{"formula": "orthorhombic La3Sc(100) surface", "sg": "Imm2, #44", "case": "thickness t = 7.2 Å", "xc": "DFT-PBEsol", "E_surf [J/m²]": 0.93}
{"formula": "monoclinic GeSn2S3Se3", "sg": "Cm, #8", "case": "freestanding sheet, 1-layer-thick film", "xc": "DFT-r2SCAN", "remark": "doubtful", "ionization energy [eV]": 6.20}
{"formula": "GeSi4C4Sn", "sg": "Cm", "case": "P substituting for Si (site 1 of 4), 1 in 12", "xc": "optB86b-vdW", "remark": "doubtful", "density of states within about 0.4 eV of the Fermi energy [states/eV per atom]": 0.135}
{"formula": "TaSiAs", "sg": "P4/nmm", "case": "Mn substituting for Ta, 1 in 8", "xc": "TPSS", "density of states within about 0.4 eV of the Fermi energy [states/eV per atom]": 0.263, "spin polarisation in the vicinity of the Fermi level [%]": 2.29, "net magnetic moment of the simulation cell (spin only) [μB]": 2.463, "largest single-site spin moment (m_max) [μB]": 2.613}
{"formula": "trigonal WMoSeTeS2", "sg": "P3m1, #156", "xc": "r2SCAN+rVV10", "E_form [eV/atom]": -0.69}
{"formula": "hexagonal Ti2Co3Ga", "sg": "P63/mmc, #194", "xc": "DFT-r2SCAN", "density of states within about 0.4 eV of the Fermi energy [states/eV per atom]": 1.151}
{"formula": "hexagonal Sr6AlGaN6", "sg": "P-6, #174", "case": "neutral interstitial H atom, 28-atom supercell, referenced to the pure elements", "xc": "PBE+D3(BJ)", "remark": "doubtful: it includes the strain energy of another functional's geometry", "defect formation enthalpy ΔH_f [eV]": -0.07}
{"formula": "vacancy-ordered double perovskite Cs2ZrI6", "xc": "DFT-PBEsol", "calculated minimum direct energy gap [eV]": 1.687}
{"formula": "B20 NiSi", "sg": "P213", "case": "(001) surface, 4.5 Å film", "xc": "PW91", "remark": "doubtful: it includes the strain energy of another functional's geometry", "E_surf [J/m²]": 1.07}
{"formula": "MgZnTe2", "sg": "P3m1", "xc": "DFT-PBEsol", "calculated widest band gap in the vicinity of the Fermi level [eV]": 1.256, "calculated energy gap between occupied and unoccupied states [eV]": 1.256}
{"formula": "trigonal HfTe2", "sg": "P-3m1, #164", "case": "freestanding sheet, 3-layer-thick film", "xc": "DFT (LDA)", "work function [eV]": 5.02}
{"formula": "trigonal Sn2SiGe3(11-20) surface", "sg": "P3m1, #156", "case": "d_slab = 6.4 Å, hydrogen termination", "xc": "DFT-PBE", "ionization energy [eV]": 4.70}
{"formula": "CdZnSn2O6", "sg": "R3", "case": "In substituting for Sn (site 2 of 2), 1 in 8", "xc": "DFT-PBE", "net magnetic moment of the simulation cell (spin only) [μB]": 0.999, "largest single-site spin moment (m_max) [μB]": 0.083}
{"formula": "anhydrite (CaSO4)", "sg": "Cmcm, #63", "case": "In incorporated on the Ca sublattice, 1 in every 8 substituted", "xc": "DFT-HSE06", "calculated widest band gap in the vicinity of the Fermi level [eV]": 3.587, "calculated energy gap between occupied and unoccupied states [eV]": 1.602, "net magnetic moment of the simulation cell (spin only) [μB]": 1, "largest single-site spin moment (m_max) [μB]": 0.297}
{"formula": "orthorhombic Pd2GeSi(100) surface", "sg": "Pmn21, #31", "case": "thickness t = 5.2 Å", "xc": "DFT-PBEsol", "work function [eV]": 4.59}
{"formula": "monoclinic Ti2BC(010) surface", "sg": "P21/m, #11", "case": "thickness t = 9.1 Å", "xc": "DFT-r2SCAN", "E_surf [J/m²]": 3.55}
{"formula": "PdNb2S3Se3", "sg": "Cm", "xc": "r2SCAN+D3(BJ)", "E_form [eV/atom]": -0.93}
{"formula": "orthorhombic Bi2GeO5", "sg": "Cmc21, #36", "case": "neutral interstitial F atom, 32-atom supercell", "xc": "DFT-r2SCAN", "net magnetic moment of the simulation cell (spin only) [μB]": 1, "largest single-site spin moment (m_max) [μB]": 0.257}
{"formula": "trigonal CuZnS2(11-20) surface", "sg": "P3m1, #156", "case": "thickness t = 7.3 Å", "xc": "PET-OMat-S (machine-learned potential)", "E_surf [J/m²]": 0.41}
{"formula": "trigonal Al2NP(11-20) surface", "sg": "P3m1, #156", "case": "thickness t = 6.9 Å", "xc": "DFT-PBE", "calculated band gap [eV]": 1.55}
{"formula": "orthorhombic NiB(001) surface", "sg": "Cmcm, #63", "case": "thickness t = 8.9 Å", "xc": "DFT (LDA)", "work function [eV]": 5.51}
{"formula": "In7As6Sb", "sg": "R3m", "xc": "HSEsol", "calculated energy gap between occupied and unoccupied states [eV]": 0.000}
{"formula": "tetragonal TiNiSi4(101) surface", "sg": "P4/mmm, #123", "case": "thickness t = 6.3 Å", "xc": "DFT-r2SCAN", "E_surf [J/m²]": 1.44}
{"formula": "tetragonal CsLiTeO4(100) surface", "sg": "I-4, #82", "case": "thickness t = 6.0 Å", "xc": "DFT-PBE", "mean nearest-neighbour distance [angstrom]": 1.977, "extent of the slab's atomic coordinates along the surface normal [angstrom]": 4.428, "separation of the closest pair of atoms [angstrom]": 1.827}
{"formula": "hexagonal MoSeTe", "sg": "P-6m2, #187", "xc": "HSE03", "calculated widest band gap in the vicinity of the Fermi level [eV]": 0.842, "calculated energy gap between occupied and unoccupied states [eV]": 0.842}
{"formula": "orthorhombic TaNbO5", "sg": "Pmc21, #26", "xc": "DFT-PBEsol", "lattice parameter a [angstrom]": 3.548, "b lattice parameter [angstrom]": 12.01, "c lattice constant [angstrom]": 5.648}
{"formula": "chalcopyrite CdGeAs2", "sg": "I-42d", "case": "(110) surface, 4.2 Å film", "xc": "DFT-r2SCAN", "ionization energy [eV]": 5.54}
{"formula": "MnNiO2", "sg": "P4/mmm", "case": "(110) surface, 6.5 Å film", "xc": "DFT-PBE", "remark": "not the ground state", "largest single-site spin moment (m_max) [μB]": 4.256}
{"formula": "hexagonal MoP(11-20) surface", "case": "thickness t = 6.4 Å", "xc": "DFT-PBE", "work function [eV]": 4.53}
{"formula": "trigonal CsTlI2", "sg": "P-3m1, #164", "xc": "PET-OMAD-S (machine-learned potential)", "volume per atom [Å^3/atom]": 47.3}
{"formula": "tetragonal Sn2Pb3Se4Te", "sg": "I4mm, #107", "case": "neutral Te on the Pb site (next to 2 Se and 4 Te), 30-atom supercell", "xc": "DFT-HSE06", "remark": "doubtful: the step to a band edge, which was taken from another method's bands, may not hold here", "calculated energy gap between occupied and unoccupied states [eV]": 0.000}
{"formula": "trigonal In4Al2P3Sb3", "sg": "P3m1, #156", "case": "neutral Sb monovacancy (next to 3 Al and 1 In), 36-atom supercell", "xc": "DFT-PBEsol", "mean radial shift ⟨Δr⟩ of the defect's first neighbours (negative if inward) [angstrom]": -0.434, "displacement d_max of the most displaced host atom [angstrom]": 0.474}